First-principles data

We ran SevenNet-l3i5 (machine-learned potential) on a neutral Ru antisite on the Al site in B2 AlRu (#221) (supercell of 32 atoms, under ruthenium-rich conditions) and found that its formation enthalpy is 1.04 eV. When a neutral O-site vacancy in scheelite-type CaO₄Se (24-atom supercell, elemental reference states) is calculated with MACE-MPA-0 (machine-learned potential), the formation enthalpy is 0.99 eV. We ran GGA-PBEsol on a neutral Se antisite on the Pb site in PbSe₄Sn₃ (#221) (32-atom supercell, elemental reference states) (remark: doubtful) and found that its formation enthalpy is 2.29 eV. When a neutral Ge vacancy (site 1 of 2) in R8 Ge (R-3) (32-atom cell, from the pure elements) is calculated with GFN1-xTB (tight binding), the formation enthalpy is 0.28 eV. When a neutral Si-site vacancy (site 4 of 6) in ordered Si₀.₅Ge₀.₅ (#1) (supercell of 24 atoms, under germanium-rich conditions) is calculated with LDA (remark: doubtful: it includes the strain energy of another functional's geometry), the formation enthalpy is 2.88 eV. We ran r²SCAN on a neutral Si antisite on the Ge site (site 3 of 6) in Ge₃Si₄ (#8) (supercell of 42 atoms, under silicon-rich conditions) (remark: doubtful: it includes the strain energy of another functional's geometry) and found that its formation enthalpy is 0.01 eV. We ran GGA-PBE on a neutral Ge-site vacancy (next to 3 Ge and 1 Si) in ordered Ge₀.₁₈₇₅Si₀.₈₁₂₅ (#8) (supercell of 32 atoms, under germanium-rich conditions) (remark: doubtful: it includes the strain energy of another functional's geometry) and found that its formation enthalpy is 2.27 eV. When a neutral Sn-site vacancy in ordered Sn₀.₂Si₀.₈C (#160) (40-atom supercell, elemental reference states) is calculated with MACE-MPA-0 (machine-learned potential), the formation enthalpy is 2.75 eV. When neutral interstitial N in AlInN₃Sc (#156) (24-atom supercell, elemental reference states) is calculated with GGA-PBEsol (remark: doubtful: it includes the strain energy of another functional's geometry), the formation enthalpy is 2.84 eV. When a neutral Sc antisite on the Y site in InN₅Sc₂Y₂ (#12) (30-atom supercell, elemental reference states) is calculated with LDA (remark: doubtful: it includes the strain energy of another functional's geometry), the formation enthalpy is 0.02 eV. When a neutral Te vacancy in Zn3TeO6 (R3) (40-atom cell, from the pure elements) is calculated with GGA-PBE (remark: doubtful: it includes the strain energy of another functional's geometry), the formation enthalpy is 11.22 eV. We ran GGA-PBEsol on a neutral N interstitial in rock-salt ZrC (Fm-3m) (32-atom cell, C-rich) and found that its formation enthalpy is 2.84 eV.